Calculated properties

compound & symmetry & method & result \\
\hline
monoclinic Rb₃NpO₄(OH)₂·H₂O & P2₁/c, no. 14 & r²SCAN + spin-orbit coupling & hole-band spin splitting 0.00 meV; valence-band spin-splitting strength α_v 0.00 eV Å; spin-orbit-induced spin splitting in the conduction band 0.00 meV; conduction-band spin-splitting coefficient α 0.00 eV Å \\
orthorhombic BiIrMg₂O₈ & Cmmm, no. 65 & r2SCAN & intraband plasma frequency 0.91 eV; root-mean-square Fermi velocity 1.54 ×10⁵ m/s; electrical resistivity times electron MFP 97.0 ×10⁻¹⁶ Ω m²; lowest plasma frequency ω_p 0.73 eV; maximum plasma frequency 0.99 eV; ρλ product along the best axis 80.9 ×10⁻¹⁶ Ω m² \\